DFT results

| Formula | System | Method | Remark | Net s spin on the atom (in its PAW sphere) [electrons] | Net p spin on the atom (in its PAW sphere) [electrons] | Net d spin on the atom (in its PAW sphere) [electrons] |
|---|---|---|---|---|---|---|
| low-density amorphous structure of InGaZnO4 at 5.53 grams per cubic centimetre | In atom (neighbours O at 2.09, 2.17, 2.20, 2.23 and 2.56 Å; nearest metal Ga at 2.95 Å; 1.97 Å from the defect) at an O vacancy (charge +1; the missing O was bonded to 2 In and 1 Ga; nearest metals In at 2.0 Å, Ga at 2.0 Å, In at 2.7 Å, Ga at 2.9 Å and Zn at 3.3 Å) | HSE06 on r²SCAN geometries | a learned potential made the glass; this form is never the stable one in HSE06 | 0.058 | 0.059 | 0.014 |